Calculations on NbMoN$_2$ (space group #164) with PBE (remark: without LO-TO splitting) yield a highest optical phonon frequency at Γ of 579 cm⁻¹. With SevenNet-l3i5 (machine-learned potential), we obtain for ordered Ge$_{1.5}$Sn$_{1.5}$N$_4$ (space group #166) (remark: without LO-TO splitting) a highest optical phonon frequency at Γ of 663 cm⁻¹.